the gas-phase reaction Ru(dmpd)2 → Ru(CH3C(CH2)CHC(CH2)CH2)(dmpd) + H (dmpd: 2,4-dimethylpentadienyl) was studied in a collision-limit estimate on ωB97M(2)//PBE0-D3(BJ) with Lindemann falloff (remark: not checked against measurements), where its log₁₀ k_ub (s⁻¹), upper bound at T = 300 °C and p(N₂) = 100 Pa equals -18.5.
tungsten incorporated at one Al lattice site 4.0 Å beneath the Al₃Ti(110) surface (Al-terminated) was studied in BEEF-vdW on rescaled rev-vdW-DF2 geometries (remark: the same calculation in rev-vdW-DF2 missed its lab check on pure metals), where its substitution energy of W for Al relative to bulk W and bulk Al equals 1.11 eV.
A Sn interstitial (Snᵢ) in ferroelectric orthorhombic hafnium oxide (minimum-energy geometry along the jump path) was studied in r2SCAN (remark: depends on the cell's size; not checked against measurements), where its lowest principal value of the elastic dipole tensor for q = +4, E_F = E_VBM (positive = expansive) equals 28.2 eV, its median eigenvalue of P_ij for q = +4 and E_F = E_v (positive = lattice expansion) equals 37.3 eV and its largest elastic dipole eigenvalue at charge +4, Fermi energy at the valence-band maximum (positive if the lattice expands) equals 59.9 eV.
Within HISS, hydrogen interstitial (H_i) in amorphous Ga-Zn oxide with Ga:Zn = 5:1 (mean of the values at the individual sites) (remark: a learned potential made the glass; not checked against measurements) is found to have a lowest single-hop barrier, charge +1, proton hopping to another O of 0.76 eV, a lowest E_m for one H jump from metal to metal, charge -1 of 0.84 eV and a lowest elementary-step barrier for H leaving a metal to become a hydroxyl, charge -1 of 1.49 eV.
An O atom (bonded to 2 In and 2 Ga at 1.90 to 2.54 Å) in a-InGaO (In:Ga = 1:5) (pristine, quenched model 1) was studied in r2SCAN with semicore states (remark: such values missed their lab check; a learned potential made the glass), where its oxygen-17 quadrupolar coupling C_Q equals 3.99 MHz.
Within r2SCAN, a W-for-Hf substitution (W_Hf) in HfZrO₄ (HZO) in Pc (spin-polarized, total moment 0 μB at charge state +2 and 1 μB at charge state +1) (remark: such barriers missed their lab check, and real ones can be far lower) is found to have a Marcus electron-capture barrier, q = +2 of 0.39 eV.
adsorbed cyclo[C(CH)CCCHCH] on the Si-terminated NiSi₂(111) surface was studied in rev-vdW-DF2 (remark: this method missed its lab check), where its formation energy relative to CH₄(g) and H₂(g) equals 8.15 eV.
Within HSE06 (partly with r2SCAN force constants) + T-matrix and Boltzmann transport, a C-for-N substitution (C_N) in w-aluminum nitride (charge state q = 0, spin S = 1/2, defect density 1×10²⁰ cm⁻³) (remark: the same calculation in r2SCAN missed its lab check; leaves out scattering by the defect's spin or reorientation; from a small supercell, whose images affect the defect strongly) is found to have a mean phonon-defect scattering rate τ⁻¹ at 2 THz from the force-constant perturbation V_K alone of 2.9 ns⁻¹, a mean phonon-defect scattering rate τ⁻¹ at 3 THz from the force-constant perturbation V_K alone of 18 ns⁻¹, a mean phonon-defect scattering rate τ⁻¹ at 4 THz from the force-constant perturbation V_K alone of 69 ns⁻¹, a mean phonon-defect scattering rate τ⁻¹ at 6 THz from the force-constant perturbation V_K alone of 130 ns⁻¹, a mean phonon-defect scattering rate τ⁻¹ at 8 THz from the force-constant perturbation V_K alone of 75 ns⁻¹ and a mean phonon-defect scattering rate τ⁻¹ at 12 THz from the force-constant perturbation V_K alone of 51 ns⁻¹.